Simulation summary

Ru (10-13) grain boundary with C at interstitial site 1 by r2SCAN (VASP, on a learned potential's structure, coarse mesh, grain ang: 15, relaxed ang: 10) => ΔE<sub>seg</sub> per defect -1.07 eV
2-fold supercell of the (10-11) ruthenium grain boundary with oxygen occupying interstice 1 by PET-MAD (a learned potential) => ΔE<sub>seg</sub> per defect -0.893 eV, GB expansion e<sub>GB</sub> 0.304 Å
C-doped Mo Σ13(510) GB (C_i at site 1 + C_Mo at the tight site) by PET-MAD (a learned potential) => ΔE<sub>seg</sub> per defect -1.33 eV, E<sub>GB</sub> -6.87e-05 J m⁻², GB expansion e<sub>GB</sub> 0.727 Å
Ru (10-14) grain boundary with interstitial C at sites 1 and 2 and substitutional S at the tight site by r2SCAN (our DFT code, on a learned potential's structure, mesh ang: 32) => ΔE<sub>seg</sub> per defect -1.39 eV, E<sub>GB</sub> -0.524 J m⁻²